First-principles data

amorphous MoN with one Mo atom replaced by Na, mean across local environments, one per site; r2SCAN (remark: not checked against measurements; a learned potential made the glass); substitution energy with bulk Na and bulk Mo as reference states 1.01 eV
the gas-phase dissociation Pt(OH)(acac) → Pt(OH) + acac, acac: acetylacetonato; B2GP-PLYP-D3(BJ)//ωB97X-D3(BJ) (remark: not checked against measurements); bond dissociation energy D_0 3.58 eV